Within r²SCAN+rVV10, monoclinic TlErP2Se6 in P21, no. 4 is found to have a splitting of the top two valence bands of 0.11 eV.